First-principles data

Q: What does DFT (PBE) give for La4Ti3O12 (lanthanum titanium oxide) (space group R-3)?
A: The magnetic moment is 0.00 μB/atom.

Task: estimate the r2SCAN meta-GGA result for VMoP2 (space group Imm2).
Answer: magnetic moment 0.00 μB/atom